Simulation summary

RbZn2(BO3)Cl2 (space group R32) | r²SCAN (remark: signs depend on the cell's orientation) | piezoelectric strain coefficient (d11) -2.6 pC/N | piezoelectric strain coefficient (d14) 5.0 pC/N
AuF3 (space group P6_122) | r2SCAN+rVV10 (remark: has imaginary modes; without LO-TO splitting) | highest zone-center phonon frequency 637 cm-1